Calculated properties

β-silicon nitride (space group P63/m), N_Si, net spin 0 μB at charge -1 and 1 μB at charge -2 | HSE06 (remark: such values missed their lab check) | Franck–Condon relaxation energy in charge state -1 after a vertical transition from charge state -2 1.12 eV | HR factor, q = -1, starting at the q = -2 geometry 14 | effective phonon energy ħΩ in charge state -1, along the -1/-2 configuration coordinate 74 meV | Franck–Condon relaxation energy in charge state -2 after a vertical transition from charge state -1 1.05 eV | HR factor, q = -2, starting at the q = -1 geometry 13 | effective phonon energy ħΩ in charge state -2, along the -1/-2 configuration coordinate 74 meV
disilicon dinitride oxide (Si2N2O) (space group Cmc21), V_O, net spin 1 μB at charge +1 and 0 μB at charge 0 | DD-r2SCAN (remark: one charge is never the lowest (negative U); such values missed their lab check) | Franck–Condon relaxation energy in charge state +1 after a vertical transition from charge state 0 1.57 eV | HR factor, q = +1, starting at the q = 0 geometry 41 | effective phonon energy ħΩ in charge state +1, along the +1/0 configuration coordinate 34 meV | Franck–Condon relaxation energy in charge state 0 after a vertical transition from charge state +1 1.97 eV | HR factor, q = 0, starting at the q = +1 geometry 39 | effective phonon energy ħΩ in charge state 0, along the +1/0 configuration coordinate 46 meV
2H-aluminum nitride, Be_Al–V_Al, net spin 1 μB at charge -1 and 0 μB at charge -2 | HISS (remark: the spin is unsure; may be a broken-symmetry spin state; the pair isn't bound at some charges; such values missed their lab check) | Franck–Condon relaxation energy in charge state -1 after a vertical transition from charge state -2 0.85 eV | HR factor, q = -1, starting at the q = -2 geometry 11 | effective phonon energy ħΩ in charge state -1, along the -1/-2 configuration coordinate 67 meV | Franck–Condon relaxation energy in charge state -2 after a vertical transition from charge state -1 0.87 eV | HR factor, q = -2, starting at the q = -1 geometry 11 | effective phonon energy ħΩ in charge state -2, along the -1/-2 configuration coordinate 70 meV
4H-silicon carbide, Tc_Si, on the quasi-cubic site of Si, net spin 2 μB at charge +1 and 1 μB at charge 0 | r2SCAN (remark: such values missed their lab check) | Franck–Condon relaxation energy in charge state +1 after a vertical transition from charge state 0 0.25 eV | HR factor, q = +1, starting at the q = 0 geometry 4.2 | effective phonon energy ħΩ in charge state +1, along the +1/0 configuration coordinate 45 meV | Franck–Condon relaxation energy in charge state 0 after a vertical transition from charge state +1 0.23 eV | HR factor, q = 0, starting at the q = +1 geometry 4.0 | effective phonon energy ħΩ in charge state 0, along the +1/0 configuration coordinate 43 meV
monoclinic hafnium oxide (space group P21/c), Zr_Hf–H_i, net spin 1 μB at charge 0 and 0 μB at charge -1, in a metastable form at charge 0 | HSE06 (remark: one charge is never the lowest (negative U); such values missed their lab check) | Franck–Condon relaxation energy in charge state 0 after a vertical transition from charge state -1 1.61 eV | HR factor, q = 0, starting at the q = -1 geometry 44 | effective phonon energy ħΩ in charge state 0, along the 0/-1 configuration coordinate 33 meV | Franck–Condon relaxation energy in charge state -1 after a vertical transition from charge state 0 2.05 eV | HR factor, q = -1, starting at the q = 0 geometry 43 | effective phonon energy ħΩ in charge state -1, along the 0/-1 configuration coordinate 45 meV
diamond cubic Si (space group Fd-3m), C on Si's site next to Zn on Si's site, net spin 2 μB at charge 0 and 1 μB at charge -1 | DD-r2SCAN (remark: the spin is unsure; such values missed their lab check) | Franck–Condon relaxation energy in charge state 0 after a vertical transition from charge state -1 0.12 eV | HR factor, q = 0, starting at the q = -1 geometry 5.3 | effective phonon energy ħΩ in charge state 0, along the 0/-1 configuration coordinate 23 meV | Franck–Condon relaxation energy in charge state -1 after a vertical transition from charge state 0 0.15 eV | HR factor, q = -1, starting at the q = 0 geometry 5.8 | effective phonon energy ħΩ in charge state -1, along the 0/-1 configuration coordinate 26 meV
cubic diamond (carbon), F_C, net spin 1 μB at charge 0 and 2 μB at charge -1 | HSE06 (remark: may be a broken-symmetry spin state; such values missed their lab check) | Franck–Condon relaxation energy in charge state 0 after a vertical transition from charge state -1 0.08 eV | HR factor, q = 0, starting at the q = -1 geometry 1.3 | effective phonon energy ħΩ in charge state 0, along the 0/-1 configuration coordinate 63 meV | Franck–Condon relaxation energy in charge state -1 after a vertical transition from charge state 0 0.07 eV | HR factor, q = -1, starting at the q = 0 geometry 1.2 | effective phonon energy ħΩ in charge state -1, along the 0/-1 configuration coordinate 62 meV
alpha-quartz SiO2 (space group P3221), Sc on Si's site, net spin 1 μB at charge 0 and 0 μB at charge -1 | DD-r2SCAN (remark: such values missed their lab check) | Franck–Condon relaxation energy in charge state 0 after a vertical transition from charge state -1 1.55 eV | HR factor, q = 0, starting at the q = -1 geometry 38 | effective phonon energy ħΩ in charge state 0, along the 0/-1 configuration coordinate 34 meV | Franck–Condon relaxation energy in charge state -1 after a vertical transition from charge state 0 1.77 eV | HR factor, q = -1, starting at the q = 0 geometry 35 | effective phonon energy ħΩ in charge state -1, along the 0/-1 configuration coordinate 45 meV
alpha-gallium nitride, Cr_Ga, net spin 3 μB at charge 0 and 4 μB at charge -1 | DD-r2SCAN (remark: such values missed their lab check) | Franck–Condon relaxation energy in charge state 0 after a vertical transition from charge state -1 0.74 eV | HR factor, q = 0, starting at the q = -1 geometry 12 | effective phonon energy ħΩ in charge state 0, along the 0/-1 configuration coordinate 59 meV | Franck–Condon relaxation energy in charge state -1 after a vertical transition from charge state 0 0.71 eV | HR factor, q = -1, starting at the q = 0 geometry 12 | effective phonon energy ħΩ in charge state -1, along the 0/-1 configuration coordinate 54 meV
germanium-I, Sb_Ge–V_Ge, net spin 2 μB at charge -1 and 1 μB at charge -2 | DD-r2SCAN (remark: the spin is unsure; depends on the cell's size; such values missed their lab check) | Franck–Condon relaxation energy in charge state -1 after a vertical transition from charge state -2 0.04 eV | HR factor, q = -1, starting at the q = -2 geometry 3.5 | effective phonon energy ħΩ in charge state -1, along the -1/-2 configuration coordinate 11 meV | Franck–Condon relaxation energy in charge state -2 after a vertical transition from charge state -1 0.05 eV | HR factor, q = -2, starting at the q = -1 geometry 4.3 | effective phonon energy ħΩ in charge state -2, along the -1/-2 configuration coordinate 13 meV
zinc-blende SiGe (space group F-43m), Hg on Si's site, an ordered alloy, net spin 3 μB at charge +1 and 2 μB at charge 0 | HSE06 (remark: the spin is unsure; such values missed their lab check) | Franck–Condon relaxation energy in charge state +1 after a vertical transition from charge state 0 0.09 eV | HR factor, q = +1, starting at the q = 0 geometry 5.3 | effective phonon energy ħΩ in charge state +1, along the +1/0 configuration coordinate 16 meV | Franck–Condon relaxation energy in charge state 0 after a vertical transition from charge state +1 0.07 eV | HR factor, q = 0, starting at the q = +1 geometry 4.6 | effective phonon energy ħΩ in charge state 0, along the +1/0 configuration coordinate 16 meV
IGZO (InGaZnO4) (space group P2/m), S_O, with its cations ordered, on the O site with 3 In + 1 Zn neighbours at a mean 2.12 Å, net spin 0 μB at charge +4 and 1 μB at charge +3 | DD-r2SCAN (remark: it has rearranged away from the named sites; one charge is never the lowest (negative U); an unsure charge correction; from an extrapolated curve; such values missed their lab check) | Franck–Condon relaxation energy in charge state +3 after a vertical transition from charge state +4 2.15 eV | HR factor, q = +3, starting at the q = +4 geometry 90